Computed values

PdPtPb8 (space group C222, No. 21) by DFT-PBEsol -> mean distance from Pd to its 8 nearest neighbours 2.888 Å
CoNi2PdSi8 (space group Pmm2, No. 25) by DFT-r2SCAN -> mean distance from Pd to its 8 nearest neighbours 2.450 Å